[r²SCAN+rVV10] clean adatom-covered Ge(111)-(2×2) surface, reaction SnCl4(g) → SnCl3* + Cl* (dissociative adsorption; SnCl3 goes to the Ge rest atom and Cl to the Ge adatom) at an adatom and the nearest rest atom (bare Ge and bare Ge), cell cross-section 1.66 nm² parallel to the surface: length of the new Sn-Ge bond in the product = 2.61 Å, length of the new Cl-Ge bond in the product = 2.18 Å